Calculated properties

Task: estimate the PBEsol result for a neutral Sc vacancy in ScHfFe4 (F-43m) (24-atom cell, from the pure elements).
Answer: formation energy 3.5 eV

Task: estimate the rev-vdW-DF2 result for TaNbAsP (Imm2).
Answer: density of states within about 0.2 eV of the Fermi level 0.147 states/eV per atom